Simulation summary

Q: What does a search for surface states (r²SCAN) give for BeZnSi2P4 [I-4] (remark: may differ on a face or cut of like energy)?
A: The calculated semilocal surface band gap is 0.86 eV.